DFT results

Q: What does DFT-HSE06 give for hydrogen in an interstitial position adjacent to aluminum incorporated on the silicon sublattice in β-silicon nitride (charge -1, spin 1/2, about Cs symmetry, nucleus: Si with 4 N at 1.73 to 1.74 Å, 2.71 Å from the atom with the most spin) (remark: this charge is never the stable one)?
A: The N↑ − N↓ in the atom's Voronoi cell is -0.001 electrons and the p-orbital spin population in the atom's PAW sphere is -0.001 electrons.

Q: What does ωB97X-D3(BJ) give for gaseous HfF3⁺ (singlet, cation of: hafnium trifluoride)?
A: The energy of zero-point vibrations is 0.167 eV.

Task: estimate the B3LYP-D4/C-PCM result for the aqueous cleavage of the Si-N bond of Si(CH3)(OH)2-NHSiH3 (a cluster model of SiCN) by OH⁻ (3 further explicit waters, etchant at 1 mol/L, associative path) (remark: this method missed its lab check; ωB97M-V's Si-N barriers are far below those from measured etch rates).
Answer: Gibbs free energy rise ΔG (25 °C, between the two barrier-defining points of ωB97M-V) 82.3 kJ/mol

Q: What does DFT-r2SCAN give for Cr at the (10-12)[1-210] symmetric tilt grain boundary in hcp Ru (substituting for Ru 1.9 Å from the boundary plane, one solute atom per 0.69 nm²) (remark: this method missed its lab check)?
A: The segregation energy relative to a substitutional site in bulk Ru (negative = favorable segregation) is -0.15 eV.

Q: What does LAK on r²SCAN geometries give for an In atom (bonded to 6 O at 2.08 to 2.43 Å) in amorphous InGaZnO4 of low density (5.53 g/cm³) (defect-free, quenched sample 3) (remark: such values missed their lab check, which had only other elements; a learned potential made the glass)?
A: The ¹¹⁵In C_Q is 281 MHz.

Task: estimate the CCSD(T)//ωB97X-D3(BJ) result for the gas-phase dissociative ionization e⁻ + Me2NNH2 → (CH3)2NNH + H⁺ + 2 e⁻ (parent molecule: 1,1-dimethylhydrazine).
Answer: 0 K thermochemical limit for the reaction 17.02 eV

Task: estimate the r²SCAN-D4//ωB97X-D3(BJ) result for BF₃⁻ formation by DEA to BF₃·THF with loss of THF in the gas phase (thf: tetrahydrofuran) (remark: not checked against measurements).
Answer: 0 K thermochemical limit for the reaction 1.12 eV

Task: estimate the optB88-vdW//rev-vdW-DF2 result for the reaction CH3NCH2* → CH2NCH2* + H* on Si-terminated tetragonal WSi2(112) (remark: the same calculation in rev-vdW-DF2 missed its lab check).
Answer: saddle-point energy with respect to the gaseous reactant -1.03 eV

Task: estimate the TASK on r²SCAN geometries result for monoclinic β-Ga₂O₃ (C2/m) with 1.67% of the O atoms replaced by H (9.5×10²⁰ cm⁻³) (periodic array of neutral dopants, site beside 3 Ga (1 of them tetrahedral), at the undoped r2SCAN lattice, site symmetry m, no spin-orbit coupling) (remark: not checked against measurements; another form is close in energy, and other methods may prefer it; the Fermi level is uncertain).
Answer: EF − E_CBM 0.783 eV

Q: What does detailed balance with unit sticking on r²SCAN+rVV10//rev-vdW-DF2 give for SiH2Cl2 adsorbed on Si-terminated C54-TiSi2(111) (remark: the same calculation in rev-vdW-DF2 missed its lab check on binding energies; some starts fell apart, so it may be short-lived)?
A: The log10 k_des(200 °C) in s⁻¹ is 11.5, the log10 k_des(300 °C) in s⁻¹ is 12.2 and the log10 k_des(400 °C) in s⁻¹ is 12.8.

Task: estimate the ωB97X-D3(BJ) result for gaseous Re(O)Me⁺ (quartet, cation of: methyloxorhenium) (remark: a ground state's spin is unsure).
Answer: energy of zero-point vibrations 1.018 eV, minimum harmonic frequency ω_min 113 1/cm and highest harmonic vibrational frequency 3178 1/cm

Q: What does r²SCAN with spin–orbit coupling give for B2 rhodium aluminide (remark: not checked against measurements)?
A: The Fermi surface area (both spin channels included) is 17.5 Å⁻², the mean Fermi velocity vF is 8.65 ×10⁵ m/s and the density of states at the Fermi level is 0.218 states/(eV atom).